We ran r2SCAN+rVV10 on F₂ on a Si(100)-(2×1) slab whose dimer atoms each carry one Cl (coverage 0.85 per nm², reacted: split into 2 × F (on Si), 1 F-F bond opened) (remark: not checked against measurements; other products may be lower) and found that its reactive adsorption energy from the gas (negative if exothermic) is -6.95 eV.